Formula	Case	Theory	Remark	Result
amorphous SiO2 with an OH coverage of 4.1 nm⁻²	etch step (*O)2SiF2 + HF(g) + H2O(g) → (*O)SiF3 + *OH + H2O(g) (HF breaking the Si-O back bond, with H2O as the proton's relay; once the site has reacted with 1 HF), at a site where one Si atom starts bonded to F at 1.57, F at 1.58, O at 1.59, O at 1.61 Å, 1.45 nm² cell	rev-vdW-DF2//r2SCAN+rVV10	not checked against measurements; one patch of a glass that a learned potential made; one site of one small amorphous model; the surface is metastable, as it has a lower form	E_ads of both molecules together before reaction (negative if bound) -1.36 eV; reaction energy at infinite separation of both reactants and products -0.59 eV; ΔE_rxn (separated reactants → adsorbed products, before desorption) -1.06 eV; energy to desorb the gaseous product 0.47 eV
Si(110) surface with each topmost Si atom bonded to one H atom	etch step (*Si)(*SiH)SiF2 + HF(g) + H2O(g) → (*Si)SiF3 + *SiH2 + H2O(g) (HF breaking the Si-Si chain bond, with H2O as the proton's relay; once the site has reacted with 1 HF), 1.25 nm² cell	RPBE//r2SCAN+rVV10	not checked against measurements	energy of co-adsorption of both molecules prior to reaction (exothermic negative) -0.38 eV; energy of reaction for infinitely separated reactants and products -0.11 eV; energy of reaction for the most favourable site examined, with reactants and products at infinite separation -0.17 eV; ΔE (separated reactants → adsorbed products) -0.17 eV; E_des of the gaseous product 0.06 eV